Simulation summary

Formula; Space group; Case; Functional; Result
diamond (C); -; substitutional nickel; HSE06; "d_min(Ni–C), q = -2 1.75 Å; displacement of Ni from the lattice site in charge state -2 0.11 Å"
4H-SiC; P63mc; Ni on Si's site, on the 2b site with 4 C neighbours at a mean 1.89 Å; r2SCAN; "d_min(Ni–C), q = +2 1.90 Å; displacement of Ni from the lattice site in charge state +2 0.03 Å; d_min(Ni–C), q = +1 1.92 Å; displacement of Ni from the lattice site in charge state +1 0.03 Å; d_min(Ni–C), q = 0 1.94 Å; displacement of Ni from the lattice site in charge state 0 0.01 Å"